Computed values

PBE+D3 predicts that trigonal Te (P3121, #152) (ε_[1-100] = +3%, uniaxial) has an energy relative to the unstrained cell of 2.069 meV/atom and a uniaxial stress, positive in tension of 0.770 GPa.